Simulation summary

Compound; Space group; System; Functional; Remark; Result; lab value
YNi2Si2; I4/mmm; (100) surface, 6.0 Å film; DFT (PBE); -; electronic density of states near the Fermi level (within about 0.2 eV) 0.680 states/eV per atom; -
ordered SnS1.4Se0.6; Cm; 2D slab, 2-layer; PBE+D3(BJ); -; calculated E_g (direct) 0.948 eV; -
rock-salt NaF; Fm-3m; neutral Na vacancy defect, 32-site supercell; DFT (PBEsol); -; "average outward breathing displacement of the defect's nearest neighbours 0.126 Å; largest displacement of a host atom 0.126 Å"; -
CdI2; R3m; 2D slab, 3-layer; PBE+D3(BJ); -; directionally averaged hole effective mass (harmonic mean) 0.600 m0; -
MoSSe; -; 2D slab; HSE06 hybrid DFT; -; "calculated largest energy gap near the Fermi level 2.268 eV; calculated gap between the highest occupied and lowest unoccupied levels 2.268 eV"; -
pyrite-type AuSb2; -; -; PBE+D4; doubtful: it includes the strain energy of another functional's geometry; E_f -0.07 eV/atom; formation enthalpy = -19.5 kJ/mol (298 K)
ordered PbSnSTe0.25Se0.75; R3m; -; HSE06 hybrid DFT; doubtful: the step to a band edge, which was taken from another method's bands, may not hold here; calculated energy band gap 0.00 eV; -
ordered Ga1.5Al0.5AsBi; Cm; -; PET-MAD-S 1.6+D3(BJ) (machine-learned potential); -; lowest q = 0 optical phonon frequency ν_opt (minus sign if imaginary) 41.50 cm⁻¹; -
NbP; P-6m2; (11-20) surface, 6.7 Å film; DFT (PBE); -; electronic density of states near the Fermi level (within about 0.2 eV) 0.678 states/eV per atom; -
ordered GaSe0.75S0.25; P3m1; Si on the Ga site (site 3 of 4), 1/16 substitution; DFT-LDA; doubtful: it includes the strain energy of another functional's geometry; ΔE_sub 1.60 eV; -
ordered WS0.5Se1.5; P2/m; 2D slab, 1-layer slab; PET-OMat-S+D3(BJ) (machine-learned potential); -; cleavage energy 0.54 J m⁻²; -
Ta3N5; Cmcm; (001) surface, 15.4 Å film; DFT-LDA; doubtful: it includes the strain energy of another functional's geometry; surface formation energy 2.20 J m⁻²; -
Co3Cu2; Immm; (001) facet, 18.2 Å thick film; DFT (PBE); doubtful: it includes the strain energy of another functional's geometry; surface formation energy 2.71 J m⁻²; -
CsMn2P2; I4/mmm; (101) facet, 3.7 Å thick film; SevenNet-0 (machine-learned potential); -; surface formation energy 0.78 J m⁻²; -
1T-PtSe2; P-3m1; 2D slab, 5-layer; DFT-LDA; -; electron work function 5.02 eV; -
TiGeSi; Fdd2; (100) facet, 6.1 Å thick film; r2SCAN meta-GGA; doubtful: it includes the strain energy of another functional's geometry; surface formation energy 1.88 J m⁻²; -
Pt3PdSi4; Pm; neutral Si vacancy (site 1 of 4), 32-atom cell, from the pure elements; PET-OMat-S (machine-learned potential); -; formation energy 1.03 eV; -
Ni2CuAl; Pmm2; (110) facet, 6.2 Å thick film; DFT (PBEsol); -; surface formation energy 1.68 J m⁻²; -
ordered W0.75Mo0.25S2; P-6m2; neutral S vacancy defect (site 4 of 4), 48-site supercell; PBE+D3(BJ); -; "average outward breathing displacement of the defect's nearest neighbours -0.046 Å; largest displacement of a host atom 0.052 Å"; -
ordered W0.75Mo0.25O3; Cm; N on the O site (site 6 of 7), x_N = 8.33%; HSE06 hybrid DFT; -; "total spin moment m_s of the cell 1 Bohr magnetons; largest local magnetic moment (spin contribution) 0.579 Bohr magnetons"; -
BeCdZnSe3; P3m1; (11-20) facet, 7.9 Å thick film; DFT (PBEsol); -; IP 5.80 eV; -
ReW3S4Se4; R3m; -; rev-vdW-DF2; doubtful: it includes the strain energy of another functional's geometry; mixing energy relative to WSSe and ReSSe in the R3m structure 6.070 meV per atom; -
ZrO2; P4_2/nmc; -; vdW-DF; -; calculated energy band gap 3.95 eV; band gap = 5.8 eV (tetragonal)
SrCu2Sb2; P4/nmm; neutral Sb vacancy defect (5-fold site), 30-site supercell; DFT (PBEsol); -; electronic density of states near the Fermi level (within about 0.4 eV) 0.288 states/eV per atom; -